Computed values

Formula & Symmetry & System & Theory & D(E) averaged from about 0.2 eV below to about 0.2 eV above E$_F$ [states/eV per atom] \\
\hline
ZrRu$_2$Nb$_2$N$_5$ & Imm2 & pressurized to 10 GPa & PBE & 0.488 \\